r2SCAN+SOC run on intermetallic RhPt3Zn4 (space group #123) finished: heat of formation = -0.56 eV per atom
RPA@r2SCAN run on intermetallic NbRu2Cu (space group #123) finished: heat of formation = -0.07 eV per atom
DFT-r2SCAN run on In2CO (space group #166) finished: heat of formation = -0.19 eV per atom
DFT-r2SCAN run on intermetallic Mg2ScCu3 (space group #123) finished: heat of formation = -0.13 eV per atom
r2SCAN+SOC run on vacancy-ordered double perovskite Rb2SnCl6 (space group Fm-3m) finished: heat of formation = -1.76 eV per atom; vs experiment: formation enthalpy = -1529 kJ/mol (single crystal, 298 K)
DFT-HSE06 run on In4Se3S2 (space group #12) finished: heat of formation = -0.55 eV per atom
DFT-r2SCAN run on cesium vanadium manganese fluoride Cs2VMnF6 (space group #225) finished: heat of formation = -3.02 eV per atom
DFT-HSE06 run on BaZnO2 (space group Cmcm) finished: heat of formation = -2.13 eV per atom
DFT-HSE06 run on Sc6BiSbPS3 (space group #5) finished: heat of formation = -1.57 eV per atom
r2SCAN+SOC run on LaYSbSe (space group #10) finished: heat of formation = -1.78 eV per atom
MACE-MPA-0 (machine-learned potential) run on Hg4BeS4Se (space group #160) finished: heat of formation = -0.23 eV per atom
DFT-r2SCAN run on Ag2Cu2TiTe4 (space group I-42m) finished: heat of formation = -0.36 eV per atom